First-principles data

[Boltzmann equation in PET-MAD, on a structure that the potential relaxed and DFT didn't] MgGeTeO6 (space group P4_2nm, #102), temperature: 300: mean lattice thermal conductivity at 300 K by the Boltzmann equation in a learned potential = 23.60 W/(m K), lattice thermal conductivity in its best direction at 300 K by the Boltzmann equation in a learned potential = 26.37 W/(m K), lattice thermal conductivity in its worst direction at 300 K by the Boltzmann equation in a learned potential = 22.22 W/(m K), ratio of the best direction's lattice thermal conductivity to the worst's at 300 K by the Boltzmann equation in a learned potential = 1.19, mean lattice thermal conductivity with one isotope of each element at 300 K by the Boltzmann equation in a learned potential = 24.34 W/(m K), mean width of the phonons, as a share of their frequency, at 300 K by the Boltzmann equation in a learned potential = 0.84 %
[Boltzmann equation in PET-MAD, on a structure that the potential relaxed and DFT didn't] Zn2PdAs2O8 (space group P-1), temperature: 300: mean lattice thermal conductivity at 300 K by the Boltzmann equation in a learned potential = 5.81 W/(m K), lattice thermal conductivity in its best direction at 300 K by the Boltzmann equation in a learned potential = 8.42 W/(m K), lattice thermal conductivity in its worst direction at 300 K by the Boltzmann equation in a learned potential = 3.75 W/(m K), ratio of the best direction's lattice thermal conductivity to the worst's at 300 K by the Boltzmann equation in a learned potential = 2.25, mean lattice thermal conductivity with one isotope of each element at 300 K by the Boltzmann equation in a learned potential = 5.87 W/(m K), mean width of the phonons, as a share of their frequency, at 300 K by the Boltzmann equation in a learned potential = 1.94 %